Simulation summary

1. Au4SiO8 [#88]: r2SCANh volume 14 Å³/atom
2. RbPrS2 [R-3m]: HSE06 (remark: 4f levels left out) calculated band gap 3.1 eV
3. Cs2SnBrCl5 [#107]: r2SCAN magnetic moment 0.0 μB/atom
4. NaLiB2C2 [#164]: r2SCAN formation energy -0.3 eV/atom
5. Sc3MgAl12 [#229]: r2SCAN formation energy -0.3 eV/atom
6. Lu6WO12 [#148], temperature: 300: Boltzmann equation in PET-MAD, on a structure that the potential relaxed and DFT didn't share of the lattice thermal conductivity that is tunnelling between modes at 300 K by the Boltzmann equation in a learned potential 12.82 %, share of the heat-carrying phonons' scattering that is by four-phonon collisions at 300 K by the Boltzmann equation in a learned potential 10.2 %, free path beyond which half of the heat is carried at 300 K by the Boltzmann equation in a learned potential 27.8 nm, lattice thermal conductivity along a at 300 K by the Boltzmann equation in a learned potential 3.38 W/(m K), lattice thermal conductivity along b at 300 K by the Boltzmann equation in a learned potential 3.38 W/(m K), lattice thermal conductivity along c at 300 K by the Boltzmann equation in a learned potential 5.08 W/(m K)
7. Cu5Te4 [#25]: PBEsol bulk modulus 50 GPa
8. Ti2V3O10 [#31]: HSE06, on the structure from r2SCAN+U, of the electrons alone, at long wavelengths refractive index 2.590, birefringence 0.069
9. AlSbTe [#62]: rev-vdW-DF2 formation energy -0.3 eV/atom
10. Cs3WO3N [#198]: r2SCAN density 5.35 g/cm³, energy above competing phases -52 meV/atom, cohesive energy 4.69 eV/atom
11. BaPd2Al2 [#139]: r2SCAN mean ε2 of the transitions between bands from 800 to 2500 nm 26.2, mean absorption of a small sphere in water from 700 to 1350 nm 4.7 μm² per μm³, mean absorption of a small sphere in water from 400 to 700 nm 40.3 μm² per μm³
12. GaSiAsSe [#186]: r2SCAN+rVV10 magnetic moment 0.0 μB/atom
13. PdF2-type zinc(II) fluoride: HSE06 calculated band gap 6.1 eV [measured: ZnF2 (P42/mnm): band gap 7.0 eV]
14. LiMgB2 [#160]: r2SCAN density 1.79 g/cm³, energy above competing phases 67 meV/atom, cohesive energy 4.04 eV/atom, states at Fermi level 0.30 per eV per atom
15. La2IrO6 [#14]: r2SCAN free path beyond which half of the heat is carried at 300 K by the Boltzmann equation in r2SCAN 37.3 nm, share of the heat-carrying phonons' scattering that is by four-phonon collisions at 300 K by the Boltzmann equation in r2SCAN 4.3 %, share of the lattice thermal conductivity in r2SCAN at 300 K that is left in grains of 50 nm 58 %
16. ordered CdSb0.5As0.5 [#29]: HSE06 calculated least direct gap 0.81 eV
17. chlorine trifluoride [#62]: r2SCAN+rVV10 density 2.78 g/cm³, energy above competing phases -63 meV/atom, cohesive energy 1.73 eV/atom [measured: density 2.53 g/cm³ (solid, 153 K)]
18. CdGeSb2Te4I2 [#164]: r2SCAN shear modulus 11 GPa, Young's modulus 26 GPa
19. Bi4Te3S3 [R3m], (11-20) surface: r2SCAN+rVV10 surface energy 0.6 J/m2
20. Ca2Y3Zn2N5 [#139]: r2SCAN formation energy -1.3 eV/atom
21. Ga2Ge3O9 [Cm]: HSE06 calculated band gap 3.7 eV
22. Sc3Ge2Se3 [#139]: r2SCAN volume 21 Å³/atom
23. RuVO4 [#109]: r2SCAN density 5.93 g/cm³, energy above competing phases 18 meV/atom, cohesive energy 5.62 eV/atom, states at Fermi level 0.38 per eV per atom
24. RuCuAl3 [#156]: r2SCAN magnetic moment 0.0 μB/atom
25. LuHf3Be4Ge3Si [#187]: r2SCAN calculated band gap 0.0 eV
26. CoIr2S4 [#227]: r2SCAN+rVV10 shear modulus 57 GPa, Young's modulus 146 GPa
27. RbLaIn4I8 [#1]: r2SCAN+rVV10 volume 40 Å³/atom
28. LiAlGeSi6As2 [#11]: r2SCAN volume 21 Å³/atom
29. SnReO3 [#148]: HSE06 calculated band gap 0.8 eV
30. CoIrSe3 [#14], (011) face, no spin: r2SCAN+rVV10 surface energy 1.1 J/m2
31. indium monoiodide [#225]: r2SCAN+rVV10 formation energy -0.5 eV/atom [measured: InI (Cmcm): formation enthalpy -27.8 kcal/mol (298 K)]
32. ordered In0.5Al0.5F2 [#26]: HSE06 calculated band gap 3.3 eV